DFT results

tetragonal Nb$_{5}$Ga$_{3}$ (I4/mcm) was studied in DFT-PBEsol, where its magnetic moment equals 0.00 μB per atom.
Within DFT-r2SCAN, tetragonal LiBe$_{2}$H$_{3}$(BH$_{4}$)$_{2}$ (I$\bar{4}$) is found to have a magnetic moment of 0.00 μB per atom.